With DFT (LDA), we obtain for a two-dimensional NbOCl2 monolayer with the NbOI2-type lattice (at +1% biaxial strain, in a form with no polar shift, on the polar form's lattice) (remark: not checked against measurements) an energy relative to the polar form of 23.98 meV per 8-atom cell.
With DFT (LDA), we obtain for an NbOI2-type monolayer of NbOBr2 (in a form with no polar shift, on the polar form's lattice) (remark: not checked against measurements; it has no polar well) an energy relative to the polar form of 0.0 meV per 8-atom cell.